Computed values

Formula & Symmetry & System & Method & Result \\
\hline
tetragonal BaGaAlTe$_4$ & P4/nbm & - & PBEsol & ΔH$_f$ -0.82 eV atom⁻¹ \\
rhombohedral RbAg$_2$YCl$_6$ & R$\bar{3}$ & - & r2SCAN & ΔH$_f$ -1.78 eV atom⁻¹ \\
rhombohedral BaYB$_2$O$_6$ & R$\bar{3}$ & using the BaScB$_2$O$_6$ cell parameters & PBEsol & computed E$_g$ 0.00 eV \\
hexagonal LuTlSSe & P$\bar{6}$m2 & - & r2SCAN & directionally averaged hole effective mass (harmonic mean) 0.318 mₑ \\